Calculated properties

When lone vanadium adatom on suspended monolayer 1H-TaS2 with one oxygen dopant replacing an S atom of the upper face (where it lands from above) is calculated with rev-vdW-DF2, the QTAIM charge of V is 1.12 e, the Hirshfeld spin moment of V is 0.40 μ_B, the total spin magnetic moment is 0.6 μ_B, the closest V–O distance is 1.84 Å, the closest V–S distance is 2.22 Å and the closest V–Ta distance is 2.67 Å.

When V on Co's site in CoSi2 (Fm-3m) is calculated with r2SCAN meta-GGA, the q_Bader(V) is 0.71 e, the local magnetic moment on V is 0 μ_B, the trace of the relaxation volume tensor is 6.9 Å^3 and the nearest V–Si separation is 2.33 Å.